Calculated properties

Crystal	Case	Theory	Remark	Result
Si(100) (2×1) surface with two H per dimer, one on each dimer atom	reaction Si-H* + Hf(NEtMe)4 → Si-NEtMe* + HfH(NEtMe)3 (ligand's swap with surface hydrogen), surface cell area 1.18 nm²	RPBE//r2SCAN+rVV10	not checked against measurements	adsorption energy before reaction, E(adsorbed) − E(separated) 0.66 eV; energy of the separated products relative to the separated reactants 0.68 eV; pre-desorption reaction energy, from separated reactants to adsorbed products 1.98 eV; desorption energy of the gaseous product -1.30 eV
amorphous SiO2 surface bearing 4.1 OH per square nanometer	etch step (*O)SiF3 + CH3F(g) → *OCH3 + SiF4(g) (CH3F breaking the last Si-O back bond; once the site has reacted with 2 HF), Si site, reactant r(Si-F) = 1.56, 1.57, 1.57 Å and r(Si-O) = 1.60 Å, rupture of the 1.60 Å bond, A_cell = 1.45 nm²	HSE06-D3(BJ)//r2SCAN+rVV10 with a ωB97M-V cluster correction	not checked against measurements; one patch of a glass that a learned potential made; one site of one small amorphous model; the surface is metastable, as it has a lower form	E_ads = E(surface + reactant) − E(surface) − E(reactant) -0.36 eV; ΔE_rxn with reactants and products at infinite separation 0.13 eV; energy change on forming the adsorbed products from the separated reactants -0.20 eV
Cl-covered Si0.5Ge0.5(100) surface (2×1, 1 Cl on each dimer atom)	etch step (*Ge)2(*SiCl)GeCl + HCl(g) → (*Ge)2GeCl2 + *SiHCl (HCl breaking the Ge-Si dimer bond), target Ge bound before the step to Cl at 2.16 Å, Si at 2.47 Å and two Ge neighbours at 2.44 and 2.45 Å, 2.47 Å bond severed, in-plane cell area 1.22 nm²	rev-vdW-DF2//r2SCAN+rVV10	not checked against measurements; one random arrangement of the alloy	E_ads = E(surface + reactant) − E(surface) − E(reactant) -0.16 eV; energy of the product state with respect to the non-interacting reactants 0.12 eV